Task: estimate the B3LYP-D4/C-PCM result for the second transition state in the aqueous cleavage of the Si-O bond of Si(OSi(OH)3)(OH)2-OSi(OH)3 (a cluster model of SiO2) by OH⁻ (3 further explicit waters, etchant at 1 mol/L, associative path; at this point: Si-O breaks).
Answer: Si(central)–O(leaving) bond length 2.271 Å and imaginary frequency (absolute value) 181 cm-1